Simulation summary

Calculations on Ti$_{6}$Cu$_{4}$InPb$_{5}$ (space group Amm2) with HISS yield a V/N of 18.3 Å³ per atom.